Simulation summary

Crystal  Space group  Method  r2SCAN-calculated K_Reuss at room temperature [GPa]
MnFeSi2  P2_1  r2SCAN, Reuss's bound at 300 K  172.6
GaTi3N2  P6_3/mmc  r2SCAN, Reuss's bound at 300 K  187.4
ordered ScSe0.75S0.25  R-3m  r2SCAN, Reuss's bound at 300 K  85.9
ScTaN2  P6_3/mmc  r2SCAN, Reuss's bound at 300 K  282.8
Ti4MoC5  P6_3/mmc  r2SCAN, Reuss's bound at 300 K  274.4
BaNdAl3O7  Cmm2  r2SCAN, Reuss's bound at 300 K  111.6
GaSiO3  P-31m  r2SCAN, Reuss's bound at 300 K  147.7
Fe5GaGe2  I4/mmm  r2SCAN, Reuss's bound at 300 K  127.9
CaCu2Si  P6_3/mmc  r2SCAN, Reuss's bound at 300 K  65.8
MgSb4O9  P2/c  r2SCAN, Reuss's bound at 300 K  89.3
PaSc  P-6m2  r2SCAN+rVV10, Reuss's bound at 300 K  71.2
Heusler Co2TiSi  -  r2SCAN, Reuss's bound at 300 K  209.4